DFT results

Within r2SCAN meta-GGA, ordered P₂SeS₄ [I4₁/amd] is found to have a net magnetic moment of 0.00 μB per atom.